At the PBE level, rhombohedral Pb$_{4}$ZnSe$_{4}$S$_{4}$ in No. 160 shows a density of 6.036 g/cm³, a mean distance to the nearest neighbour of 2.626 Å, a lattice constant a of 8.091 Å, a lattice constant c of 19.48 Å and a mean distance from the Zn site to its 4 nearest neighbours of 2.474 Å.
According to PBEsol, trigonal AlInB$_{2}$N$_{4}$ in No. 156 has a density of 4.943 g/cm³, a mean distance to the nearest neighbour of 1.695 Å, a lattice constant a of 2.930 Å, a lattice constant c of 19.84 Å and a mean distance from the In site to its 4 nearest neighbours of 2.054 Å.
Experimentally, unstrained CoSi2 (cubic, Fm-3m) has a density of 4.94 g/cm³ (theoretical density). At the PBEsol level, fluorite-type CoSi2 in Fm-3m (-0.5% biaxial strain in the (001) plane) shows a density of 5.080 g/cm³, a mean distance to the nearest neighbour of 2.303 Å, a shortest distance from Co to its first shell of neighbours of 2.303 Å, a longest distance from Co to its first shell of neighbours of 2.303 Å and a strain normal to the (001) plane of 0.607 %.
According to PBEsol, trigonal In$_{2}$LaN$_{3}$ in No. 164 (P3m1-ordered, unlike-pair fraction 17%) has a density of 7.948 g/cm³, a mean distance to the nearest neighbour of 2.413 Å, a lattice constant a of 3.453 Å and a lattice constant c of 16.62 Å.
At the PBE level, orthorhombic Al$_{4}$TaW in No. 74 shows a density of 8.314 g/cm³, a mean distance to the nearest neighbour of 2.706 Å, a lattice constant a of 3.964 Å, a lattice constant b of 3.974 Å, a lattice constant c of 23.98 Å and a mean distance from the W site to its 12 nearest neighbours of 2.785 Å.
At the PBE level, Rb2Sn2H5Br in P4/mmm shows a density of 3.603 g/cm³, a mean distance to the nearest neighbour of 2.473 Å, a lattice constant a of 4.571 Å, a lattice constant c of 10.88 Å and a mean distance from the Sn site to its 5 nearest neighbours of 2.243 Å.
At the PBE+D3(BJ) level, hexagonal ScB$_{5}$N$_{6}$ in No. 187 shows a density of 2.497 g/cm³, a mean distance to the nearest neighbour of 1.586 Å, a lattice constant a of 2.747 Å, a lattice constant c of 18.63 Å and a mean distance from the Sc site to its 3 nearest neighbours of 1.586 Å.
According to PBEsol, tetragonal NbZrPbBaO$_{6}$ in No. 129 has a density of 7.466 g/cm³, a mean distance to the nearest neighbour of 2.197 Å, a lattice constant a of 5.813 Å and a lattice constant c of 8.222 Å.
At the PBEsol level, Ga2AlN2Sb in Imm2 shows a density of 5.129 g/cm³, a mean distance to the nearest neighbour of 2.056 Å, a lattice constant a of 3.088 Å, a lattice constant b of 3.179 Å, a lattice constant c of 20.86 Å and a mean distance from the N site to its 4 nearest neighbours of 1.944 Å.
At the PBEsol level, orthorhombic HfZrO$_{4}$ in No. 30 shows a density of 7.593 g/cm³, a mean distance to the nearest neighbour of 2.034 Å, a lattice constant a of 5.198 Å, a lattice constant b of 4.934 Å, a lattice constant c of 5.691 Å and a mean distance from the Hf site to its 4 nearest neighbours of 2.045 Å.
At the PBEsol level, hexagonal InAuO$_{2}$ in No. 194 shows a density of 9.731 g/cm³, a mean distance to the nearest neighbour of 2.072 Å, a lattice constant a of 3.313 Å, a lattice constant c of 12.34 Å and a mean distance from the In site to its 6 nearest neighbours of 2.182 Å.
At the PBEsol level, TiV2MoN4 in P-3m1 (P-3m1 order with 18% unlike pairs) shows a density of 6.979 g/cm³ and a mean distance to the nearest neighbour of 2.070 Å.
In experiments on GeSSe (β), the density is 3.6 g/cm³ (after shock compression). At the PBEsol level, monoclinic GeSSe in No. 7 shows a density of 4.038 g/cm³, a mean distance to the nearest neighbour of 2.280 Å, a lattice constant a of 6.158 Å, a lattice constant b of 8.068 Å, a lattice constant c of 6.140 Å and a β of the conventional cell of 98.00 °.
Experiment gives Si (P63/mmc) a = 3.84, c = 12.59 Å (4H, single crystal, X-ray diffraction). Experiment gives Si (phase not stated) a density of 2.33 g/cm³ (p+ diffused layer). According to PBEsol, 4H-Si has a density of 2.326 g/cm³, a mean distance to the nearest neighbour of 2.350 Å, a lattice constant a of 3.836 Å, a lattice constant c of 12.59 Å and a mean distance from the Si site to its 4 nearest neighbours of 2.353 Å.
According to PBE+D3(BJ), monoclinic MoWSe$_{4}$ in No. 6 has a density of 8.138 g/cm³, a mean distance to the nearest neighbour of 2.542 Å, a lattice constant a of 5.917 Å, a lattice constant b of 3.278 Å, a lattice constant c of 12.53 Å and a β of the conventional cell of 90.00 °.
At the PBE level, cubic HfPbO$_{3}$ (relaxed from Pmmm) shows a density of 10.06 g/cm³, a mean distance to the nearest neighbour of 2.248 Å, a lattice constant a of 4.153 Å and a shortest distance from Pb to another atom of 2.936 Å.
At the PBEsol level, NiCo2S4 in Fd-3m (-0.75% biaxial strain in the (001) plane) shows a density of 5.251 g/cm³, a mean distance to the nearest neighbour of 2.152 Å, a shortest distance from Ni to its first shell of neighbours of 2.129 Å, a longest distance from Ni to its first shell of neighbours of 2.129 Å and a strain normal to the (001) plane of 0.658 %.
At the PBE level, cubic In$_{2}$MoKF$_{6}$ in No. 225 shows a density of 4.101 g/cm³, a mean distance to the nearest neighbour of 2.349 Å, a lattice constant a of 9.186 Å and a mean distance from the In site to its 12 nearest neighbours of 3.256 Å.
According to PBEsol, trigonal Al$_{3}$ScO$_{6}$ in No. 164 has a density of 3.785 g/cm³, a mean distance to the nearest neighbour of 1.893 Å, a lattice constant a of 3.116 Å, a lattice constant c of 11.58 Å and a mean distance from the Al site to its first shell of neighbours of 1.908 Å.
According to PBEsol, monoclinic Al$_{6}$Te$_{7}$ in No. 11 has a density of 5.273 g/cm³, a mean distance to the nearest neighbour of 2.736 Å, a lattice constant a of 9.359 Å, a lattice constant b of 4.114 Å, a lattice constant c of 17.52 Å and a β of the conventional cell of 99.95 °.
As measured, S (S8 molecular solid, Fddd) has a density of 2.07 g/cm³ (298 K). At the PBE level, trigonal S in No. 152 shows a density of 1.647 g/cm³, a mean distance to the nearest neighbour of 2.081 Å, a lattice constant c of 4.422 Å and a mean distance from the S site to its 2 nearest neighbours of 2.081 Å.
At the PBE level, Li2Ag4PtNi in R-3m shows a density of 9.327 g/cm³, a mean distance to the nearest neighbour of 2.659 Å, a lattice constant a of 4.445 Å, a lattice constant c of 21.82 Å and a mean distance from the Ag site to its 8 nearest neighbours of 2.728 Å.
In experiments on LiF (Fm-3m) at ambient pressure, the density is 2.6 g/cm³ (single crystal, 293 K). According to PBEsol, B2 LiF (at 6 GPa) has a density of 2.879 g/cm³, a mean distance to the nearest neighbour of 2.134 Å and a shortest distance from Li to another atom of 2.134 Å.
In the lab, unstrained ReTe2 (orthorhombic, Pbca) shows a density of 9.712 g/cm³ (calculated from lattice constants). At the PBE level, cubic ReTe$_{2}$ in No. 205 ((110)-plane biaxial strain: -1.6%) shows a density of 10.57 g/cm³, a mean distance to the nearest neighbour of 2.679 Å, a shortest distance from Te to its first shell of neighbours of 2.674 Å, a longest distance from Te to its first shell of neighbours of 3.017 Å and a strain normal to the (110) plane of 1.215 %.